Calculated properties

Task: estimate the r2SCAN ΔSCF on r2SCAN+rVV10 geometries result for a surface Y atom (bonded to 5 O and F; 1.2 Å below the surface's top heavy atom; one of 7 alike) of fluorinated bixbyite Y₂O₃(111) with a bridging fluorine density of 3.1 × 10¹⁴ cm⁻² (remark: its lab check passed, but had no case like this; its calibration, in a metal, may not carry over; less sure for a transition metal in a compound).
Answer: Y 3d5/2 XPS binding energy on the vacuum scale with single-line experimental calibration 161.37 eV